Computed values

A surface In atom (bonded to 4 O, and to Cl of the adsorbate; 1.2 Å below the adsorbate-free surface's top heavy atom) beside intact adsorbed MoO2Cl2 on bare a-InGaZnO4 (θ = 0.86 nm⁻²) was studied in PBEsol ΔSCF on r2SCAN+rVV10 geometries (remark: its lab check passed, but had no case like this; one small patch, and a learned potential made the glass; partly dissociated, with a bond stretched by over 18%; its calibration, in a metal, may not carry over; at best metastable, as a reacted form is lower), where its core-level In 3d5/2 binding energy (from the vacuum level of the adsorbate-free surface, calibrated to one measured line) equals 450.63 eV.